Calculated properties

With RPBE, we obtain for a Si•(O₂Si) dangling bond near the Si(110)/SiO2 boundary (1.4 Å into the amorphous SiO2 from interface 1, total charge 0, reaction: Si• + H2 → Si-H + H) (remark: one path at one site in one model; the same calculation in HSE06 missed its lab check) a reaction energy at infinite separation of reactants and products of 0.98 eV.